Simulation summary

| Crystal | Case | Method | Remark | Total reaction energy of the layer divided by its number of molecules [eV] | Reaction energy for returning the most weakly bound molecule to the layer [eV] |
|---|---|---|---|---|---|
| OH-terminated amorphous SiO2 (4.1 OH nm⁻²) | full inhibitor layer of aniline (bound by aniline + OH* → C6H6N* + H2O), surface cell area 1.45 nm², 3.4 molecules nm⁻² | HSE06-D3(BJ)//r2SCAN+rVV10 | r2SCAN+rVV10 missed its lab check on layers' densities and losses; one patch of a glass that a learned potential made; the full layer is unfavourable at 200 °C and 100 Pa; the slab has a lower form; this layer may not form | 0.05 | 0.16 |
| W (110), bare | full inhibitor layer of pentanenitrile (bound by BuCN → C5H8N* + ½ H2), surface cell area 1.48 nm², 2.7 molecules nm⁻² | RPBE//r2SCAN+rVV10 | r2SCAN+rVV10 missed its lab check on layers' densities and losses | -1.03 | -0.40 |
| Cu (111), bare | full inhibitor layer of CF3COOH (bound by CF3COOH → C2O2F3* + ½ H2), surface cell area 1.48 nm², 6.1 molecules nm⁻² | r2SCAN+rVV10 | this method missed its lab check on layers' densities and losses | -1.04 | -1.06 |
| bare TiN(100) | full inhibitor layer of CF3COOH (bound by CF3COOH → C2O2F3* + ½ H2), 1.78 nm² cell, 5.6 molecules per nm² | RPBE//r2SCAN+rVV10 | r2SCAN+rVV10 missed its lab check on layers' densities and losses | -1.14 | -0.12 |
| Ru (0001), bare | full inhibitor layer of trimethylamine (bound by NMe3 → C3H8N* + ½ H2), surface cell area 1.57 nm², 3.2 molecules nm⁻² | optB88-vdW//r2SCAN+rVV10 | r2SCAN+rVV10 missed its lab check on layers' densities and losses | -0.72 | -0.31 |